Simulation summary

An O atom (bonded to 1 In, 1 Ga and 2 Zn; 3.83 Å from the defect) at interstitial H (charge -1; as a hydroxyl; nearest metals Ga at 2.6 Å, Ga at 2.7 Å, In at 2.9 Å, Ga at 3.0 Å and Ga at 3.4 Å) in amorphous InGaZnO₄ was studied in LAK on r2SCAN geometries (remark: such values missed their lab check; a learned potential made the glass; metals trap two of the electrons, and in HSE06 such forms are almost never as stable as charge +1; includes a lasting rearrangement of the glass), where its ¹⁷O quadrupole coupling constant (C_Q) equals 3.47 MHz.
Within r2SCAN ΔSCF, an O atom (neighbours Ga at 1.84 Å (which has 4 O), Zn at 1.87 Å (3 O), Zn at 1.91 Å (4 O); 3.13 Å from the defect) at an O vacancy holding one H (charge +1; as H on metal; the missing O was bonded to 1 Ga and 2 Zn; nearest metals Ga at 1.7 Å, Zn at 2.0 Å, Zn at 2.2 Å, Zn at 2.9 Å and Zn at 3.8 Å) in amorphous Ga-Zn oxide (Ga:Zn = 1:1) (remark: not checked against measurements; a learned potential made the glass; without the cell's charged background, about 0.2 eV higher per unit of positive charge) is found to have a ΔEB(O 1s) with respect to the pristine-film O average of -0.54 eV.
Within rev-vdW-DF2//r2SCAN+rVV10, the ligand transfer F* + Zn(CH3)2 → CH3* + ZnF(CH3), which hands CH3 to a top Al atom (originally bonded to 2 O and 2 F) on fluorinated α-Al2O3(0001), with 10.2 F per nm² (1.37 nm² cell) (remark: r2SCAN+rVV10 missed its lab check on barriers; a more strongly bound state lies off this path; the starting site has a lower form) is found to have an effective barrier including desorption, defined as the largest rise from any state to a later state of 0.92 eV.
perovskite SrTiO₃:Na,Nb (1 Na_Sr + 1 Nb_Ti per 8 f.u.) (one quasirandom supercell, relaxed to zero stress, Cm, pseudocubic axes chosen so that a ≤ b ≤ c) was studied in LDA (remark: not checked against measurements), where its a equals 3.851 Å, its b-axis lattice constant equals 3.866 Å, its lattice constant c equals 3.866 Å, its cell volume divided by the number of formula units equals 57.56 Å3, its mean octahedron–anion–octahedron bond angle equals 168.8 degrees and its maximum deviation of the cell angles from 90° equals 0.1 degrees.
Within harmonic transition-state theory on rev-vdW-DF2, the reaction [CH3][N]1[SiH]2[N]([CH3])[C]12[CH3]* → [CH3][N]1[Si]2[N]([CH3])[C]12[CH3]* + H* on Ni/Si-terminated NiSi(010) (axes b < a < c) (remark: this method missed its lab check on barriers; it probably has a faster way to split) is found to have a log10 of the site-normalized backward rate constant in s⁻¹ at unit coverages, 300 °C of 8.1 and a log10 of the fraction of gas-phase collisions with the surface that lead to reaction at 300 °C of 0.0.
Within B3LYP-D4/C-PCM with no outer waters, aqueous [Co(C2H3N3)2(H2O)4]³⁺ (octahedral, singlet, ligand bound by 2 ring N, protonated at ring N ×2; ligand, in any protonation state: 1,2,4-triazole) is found to have an O–H bond length of the H with the most positive partial charge of 0.975 Å, a zero-point energy of 606.1 kJ/mol and a coordination number of Co of 6.
A Ga atom (bonded to 4 O; to 5 O without the defect; 2.52 Å from the defect) at an O vacancy (charge +2; the missing O was bonded to 2 In, 1 Ga and 1 Zn; nearest metals In at 2.3 Å, In at 2.5 Å, Ga at 2.5 Å, Zn at 2.5 Å and In at 3.3 Å) in amorphous oxide with a metal composition of In:Ga:Zn = 1:2:1 was studied in r2SCAN (remark: such values missed their lab check; a learned potential made the glass), where its NQCC C_Q for Ga-71 equals 13.6 MHz and its EFG asymmetry parameter η equals 0.66.
Within binary-encounter-Bethe (BEB) theory on G0W0 levels//ωB97X-D3(BJ), gaseous BF (name: boron monofluoride) (remark: this method missed its lab check) is found to have a total electron-impact ionization cross section at the peak of 2.90 Å².